Simulation summary

r2SCAN meta-GGA run on hexagonal WRu3 in P6_3/mmc finished: calculated density = 14.40 g cm⁻³, decomposition energy ΔEd (compound minus competing phases) = -3 meV/atom, cohesive energy of the solid = 6.77 eV atom⁻¹, density of states at the Fermi level = 1.00 per eV per atom
r2SCAN+D4 run on trigonal IrTe2 in P-3m1 finished: G = 25 GPa, modulus of elasticity = 67 GPa